DFT results

r²SCAN gives ordered Ba$_{0.75}$Sr$_{0.25}$TaIr (space group I4mm) a density of 10.07 g/cm³, a mean distance to the nearest neighbour of 2.896 Å, a lattice constant a of 6.424 Å, a lattice constant c of 15.92 Å, a mean distance from Sr to its 14 nearest neighbours of 3.725 Å and a mean distance from Ba to its 14 nearest neighbours of 3.774 Å.

r²SCAN gives the (1 0 0) surface plane of LaPt$_2$B$_2$C (space group I4/mmm) (3.8 Å slab) a work function of 3.90 eV.